Computed values

r²SCAN+U predicts that the barium yttrium nickel oxide BaY$_{2}$NiO$_{5}$ [No. 71] has a ΔE to next VB (same spin) of 0.35 eV. r²SCAN+rVV10 gives SrPb2I6 [C2/m] a m$_{e}$* along b of 0.27 m_0, a m$_{e}$* at 28° from the ab-plane normal of 0.97 m_0 and a m$_{e}$* at 5° from [10$\bar{1}$] of 4.1 m_0. hybrid DFT (HSE06) predicts that BaCrCuAs2 [I-4m2] has a calculated energy gap for one spin direction of 1.31 eV. DFT (r2SCAN) gives SrPd2Ge2 [I4/mmm] a small-sphere absorption in water over the 400–700 nm range of 28 μm²/μm³ and a small-sphere absorption in water over the 700–1350 nm range of 8.5 μm²/μm³. r²SCAN shifted to the HSE06 gap gives the Zr-Pt-Ga-Bi compound Zr$_{2}$Pt$_{2}$GaBi [No. 122] a n(0) of 4.14, an electronic dielectric constant of 17.2, a refractive index at 589 nm of 5.78, a birefringence in the long-wavelength limit of 0.009, a birefringence at a wavelength of 589 nm of 0.232 and a direct absorption edge (α = 1 μm⁻¹) of 1.61 eV. DFT (r2SCAN) predicts that the Cu-Au-Al compound Cu$_{4}$Au$_{3}$Al [No. 71] has a real permittivity ε′ at 633 nm of -13 and an ε$_{2}$ at 633 nm of 6.6. DFT (r2SCAN) predicts that the Pd-Ag-Ga compound Pd$_{7}$AgGa$_{2}$ [No. 139] has a plasma frequency of 4.66 eV, a square root of the mean-square Fermi velocity of 5.84 ×10⁵ m/s, an electrical resistivity times electron MFP of 15.3 ×10⁻¹⁶ Ω m², a ħω_p,min of 4.15 eV, a maximum plasma frequency of 4.90 eV and a product of resistivity and electron mean free path along the most favourable axis of 14.0 ×10⁻¹⁶ Ω m². r²SCAN+rVV10 predicts that C$_{6}$H$_{20}$N$_{2}$O$_{8}$P$_{2}$ [No. 14] has a convex hull distance ΔE$_{hull}$ of 39 meV atom⁻¹, an E$_{coh}$ of 4.33 eV per atom and a ρ of 1.71 g/cm3. r²SCAN+U+rVV10 predicts that Tl2AgMnBr6 [C2/m] has a net magnetic moment μ of 0.40 μB/atom. r²SCAN+rVV10 predicts that MgCaSrAsP [No. 36] has a hole mass parallel to the c-axis of 0.30 m_0, a hole effective mass along a of 1.3 m_0 and a hole mass along the b-axis of 1.7 m_0. r²SCAN+rVV10 predicts that RbCrSnS4 [Pm] has a magnitude of m$_{s}$(Cr) with SOC of 2.76 μB. DFT (r2SCAN) gives the 121Sb Mössbauer spectrum of AgBa$_{3}$Sb$_{2}$O$_{9}$ [No. 164] an isomer shift at Sb nuclei (InSb standard) of 6.95 mm/s, a Sb quadrupole coupling constant of -2.01 mm/s, a V$_{zz}$ at the Sb nucleus of 4.58 ×10²¹ V/m² and a (V$_{xx}$ − V$_{yy}$)/V$_{zz}$ at the Sb site of 0.00. DFT (r2SCAN) gives the palladium tin telluride Pd$_{2}$SnTe [No. 14] a V/N of 21.2 Å^3/atom. DFT (r2SCAN) predicts that Ba2Pt [P42/mnm] has a reflectivity (450 nm) of 17 %, a reflectivity (550 nm) of 44 %, a reflectivity (633 nm) of 55 % and a reflectivity (650 nm) of 57 %. DFT (r2SCAN) gives Rh5Zn2Sn [I4/mmm] a reflectivity (450 nm) of 63 %, a reflectivity (550 nm) of 65 %, a reflectivity (633 nm) of 65 % and a reflectivity (650 nm) of 65 %. r²SCAN+rVV10 gives U$_{2}$NaO$_{2}$Br$_{6}$ [No. 71] a nearest-neighbour U–O distance of 2.05 Å, a nearest-neighbour U–Br distance of 2.74 Å and a nearest-neighbour Na–Br distance of 3.32 Å. r²SCAN+rVV10 gives C$_{4}$H$_{8}$Br$_{4}$STe [No. 2] an occupation n_2p per C atom of 3.2, an occupation n_1s per H atom of 0.7, a H 1s-band center vs. VBM (occupied states) of -4.97 eV, an occupation n_5s per Te atom of 2.0, a Te 5s-band center vs. VBM (occupied states) of -11.17 eV and an occupation n_5p per Te atom of 2.9. DFT (r2SCAN) gives the Sc-Zn-Ga compound ScZnGa [No. 187] (remark: metallic, and in good metals electrons carry most of the heat) a B/G ratio of 1.32, a speed of longitudinal sound waves of 5.63 km/s, a S-wave velocity V$_{S}$ of 3.45 km/s, a mean sound velocity v$_{m}$ of 3.81 km/s, a Debye temp. of 439 K and a minimum lattice thermal conductivity of 1.0 W/(m·K). hybrid DFT (HSE06) gives BaAuVTe3 [P21/m] a calculated E$_{gap}$ of 0.00 eV. DFT (r2SCAN) predicts that the Zr-Ti-Au compound ZrTi$_{2}$Au$_{6}$ [No. 12] has a magnitude of m$_{s}$(Ti) with SOC of 0.68 μB. DFT (r2SCAN) gives the magnesium cobalt silicide MgCoSi$_{3}$ [No. 65] an imaginary part of the interband dielectric function at 0.5 eV of 40, an imaginary part of the interband dielectric function at 0.75 eV of 29, an imaginary part of the interband dielectric function at 1 eV of 28, an imaginary part of the interband dielectric function at 1.25 eV of 22, an imaginary part of the interband dielectric function at 1.5 eV of 16 and an imaginary part of the interband dielectric function at 2 eV of 14. r²SCAN+U shifted to the HSE06 gap gives the magnesium vanadium oxide MgV$_{4}$O$_{8}$ [No. 5] a calculated E$_{onset}$ − E$_{g}$ of 0.13 eV, a direct absorption edge (α = 10 μm⁻¹) of 2.18 eV, a direct optical absorption coefficient α at λ = 589 nm of 2.0 per μm and a maximum theoretical PV efficiency for a 0.5-micrometer-thick absorber (direct absorption only) of 19.2 %. DFT (r2SCAN) predicts that the chromium nickel antimonide CrNiSb$_{2}$ [No. 164] has a d ln M/d ln V of 0.72 and a bulk modulus of 90.2 GPa. DFT (r2SCAN) predicts that the La-Ga-Sn compound La$_{2}$GaSn$_{8}$ [No. 123] has a calculated E$_{gap}$ of 0.00 eV.